Computed values

We ran PBEsol on HSE06 geometries on Sr at the Hf position neighboring an O monovacancy in ordered Hf₀.₅Zr₀.₅O₂ [Pc, No. 7] (polar orthorhombic phase, Hf and Zr in alternate (001) planes, charge +1, spin 1/2, on the O site with 2 Hf and 1 Zr at a mean 2.11 Å, about C1 symmetry, nucleus: Hf with 7 O at 2.09 to 2.23 Å, 3.81 Å from the atom with the most spin) (remark: this charge is never the stable one; the isotropic part lacks core polarization) and found that its Hf-177 isotropic HFCC is -11.1 MHz and its dipolar ¹⁷⁷Hf hyperfine coupling constant T (A∥ = a_iso + 2T) is 1.19 MHz.
When Ba at the Hf position neighboring N at the O position in baddeleyite-type HfO₂ (charge +2, spin 1/2, on the O site with 3 Hf at a mean 2.08 Å, about C1 symmetry, nucleus: Hf with 6 O at 2.00 to 2.22 Å, 3.26 Å from the atom with the most spin) is calculated with r2SCAN on HSE06 geometries (remark: the isotropic part lacks core polarization), the Hf-177 isotropic HFCC is 5.77 MHz and the dipolar ¹⁷⁷Hf hyperfine coupling constant T (A∥ = a_iso + 2T) is 1.28 MHz.
We ran PBEsol on HSE06 geometries on Hf at the Ga position neighboring Li at the Ga position in beta-Ga₂O₃ (charge +1, spin 1, on the Ga site with 4 O at a mean 1.84 Å and the Ga site with 6 O at a mean 2.00 Å, about C1 symmetry, nucleus: Hf with 6 O at 2.02 to 2.15 Å, part of the defect, 4.85 Å from the atom with the most spin) (remark: the isotropic part lacks core polarization) and found that its Hf-177 isotropic HFCC is -0.22 MHz and its dipolar ¹⁷⁷Hf hyperfine coupling constant T (A∥ = a_iso + 2T) is 0.04 MHz.
We ran r2SCAN on HSE06 geometries on Hf at the Al position neighboring Zr at the Al position in AlN (charge +1, spin 1/2, about C1 symmetry, nucleus: Hf with 4 N at 2.03 to 2.08 Å, part of the defect, 3.05 Å from the atom with the most spin) (remark: hardly checked against measurements for such a metal; the isotropic part lacks core polarization) and found that its Hf-177 isotropic HFCC is 43.3 MHz and its dipolar ¹⁷⁷Hf hyperfine coupling constant T (A∥ = a_iso + 2T) is 23.3 MHz.
We ran r2SCAN on HSE06 geometries on Hf at the Si position neighboring Hf at the Si position in alpha-quartz SiO₂ (charge -1, spin 1/2, about C1 symmetry, nucleus: Hf with 4 O at 1.95 to 1.98 Å, part of the defect and with the most spin) (remark: hardly checked against measurements for such a metal; the orbital term is left out, and may be large; the isotropic part lacks core polarization) and found that its Hf-177 isotropic HFCC is 370 MHz and its dipolar ¹⁷⁷Hf hyperfine coupling constant T (A∥ = a_iso + 2T) is 10.3 MHz.
When La at the Hf position neighboring an O monovacancy in HfSiO₄ [I4₁/amd, No. 141] (charge 0, spin 1/2, about Cs symmetry, nucleus: Hf with 7 O at 2.04 to 2.25 Å, 3.16 Å from the atom with the most spin) is calculated with r2SCAN on HSE06 geometries (remark: this charge is never the stable one; the isotropic part lacks core polarization), the Hf-177 isotropic HFCC is -6.84 MHz and the dipolar ¹⁷⁷Hf hyperfine coupling constant T (A∥ = a_iso + 2T) is 1.98 MHz.
When C at the O position neighboring Hf at the Zr position in m-ZrO₂ (charge +1, spin 1/2, on the O site with 3 Zr at a mean 2.09 Å, about C1 symmetry, nucleus: Hf with 6 O at 2.08 to 2.27 Å and 1 C at 2.22 Å, part of the defect, 2.22 Å from the atom with the most spin) is calculated with PBEsol on HSE06 geometries (remark: the isotropic part lacks core polarization), the Hf-177 isotropic HFCC is -10.8 MHz and the dipolar ¹⁷⁷Hf hyperfine coupling constant T (A∥ = a_iso + 2T) is 1.55 MHz.